Simulation summary

crystal	symmetry	system	method	mean phonon thermal conductivity κ_ph for 20 nm grains at 300 K from the Boltzmann transport equation with r2SCAN force constants and an altered mass for one atomic species [W/(m·K)]
AgMgInS3	Cm, monoclinic	temperature: 300, grain: 20, mass of: S, mass: 79.0	Boltzmann equation in r2SCAN+rVV10, with S's mass set to 79	0.74